Formula, Space group, System, Method, Result
GaBAs2, No. 115, -, LDA, calculated direct band gap 0.631 eV
Ni4GeSi, Pmn21, -1% uniaxial strain along [010], PET-MAD-S 1.6 (machine-learned potential), mean atomic volume 11 Å³/atom